surface-hydroxylated (-111)-oriented monoclinic HfO2 carrying 2.3 terminally bound and 2.3 bridged OH per nm², reaction O-[C3H9Si]* + Hf(NMe2)4 → O-Hf(NMe2)3* + [C3H9Si]NMe2 (Hf(NMe2)4 = tetrakis(dimethylamido)hafnium) at a full inhibitor layer of (dimethylamino)trimethylsilane (bound by SiMe3(NMe2) + H* → SiC3H9* + C2H7N; 3.1 per nm²), 1.31 nm² surface unit cell, gas-phase pressure of 10 Pa / transition-state theory on rev-vdW-DF2//r²SCAN+rVV10 (remark: not checked against measurements; from a constrained structure, not a true saddle; the final products' energy is unknown; with estimated vibrations) / log10 of the net turnover frequency in s⁻¹ at 150 °C, neglecting competing reactions -46.9 / log10 of the net turnover frequency in s⁻¹ at 250 °C, neglecting competing reactions -39.6 / log10 of the net turnover frequency in s⁻¹ at 350 °C, neglecting competing reactions -34.6